Computed values

[r²SCAN] Na2Sr6Rh in Fm-3m: energy of formation = -0.1 eV/atom
[r²SCAN] Pr8C8Cl5 in P21/c: energy of formation = -1.2 eV/atom
[r²SCAN] Sc6O5 in C2/m: energy of formation = -2.9 eV/atom
[r2SCAN+rVV10] C4H10BrNO in P21/c: energy of formation = -0.3 eV/atom
[r²SCAN] Ca2LaZn4 in Immm: energy of formation = -0.3 eV/atom
[r²SCAN] Ti2MnCoPt2Ga2 in P-4m2: energy of formation = -0.7 eV/atom
[r²SCAN] BaIrSn in P21/c: energy of formation = -0.6 eV/atom
[r2SCAN+rVV10] BaSrTeSe in R3m: energy of formation = -2.2 eV/atom
[r²SCAN] Zr4NiIr in I422: energy of formation = -0.5 eV/atom
[r2SCAN+rVV10] FrLiS in P4/nmm: energy of formation = -1.4 eV/atom
[r²SCAN] K2NiIO6 in C2/m: energy of formation = -1.0 eV/atom
[r²SCAN] Sr2RuN2 in I4/mmm: energy of formation = -0.6 eV/atom
[r2SCAN+U] CsRb2UBr6 in P21/c: energy of formation = -1.9 eV/atom
[r²SCAN] Sc5HfIn2 in Pbam: energy of formation = -0.3 eV/atom
[r²SCAN] MnPd6Au2 in C2/m: energy of formation = -0.2 eV/atom
[r²SCAN] La2Rh3CuSn4 in P-4m2: energy of formation = -0.7 eV/atom